DFT results

| Crystal | Space group | Theory | Remark | Mixing energy relative to Ag3Cu2Cl5 and Li3Cu2Cl5 in the C2/m structure [meV atom⁻¹] |
|---|---|---|---|---|
| Li2AgCu2Cl5 | C2/m | MACE-MPA-0 (machine-learned potential) | doubtful: the cell and its end members may not have kept one structure | -2.728 |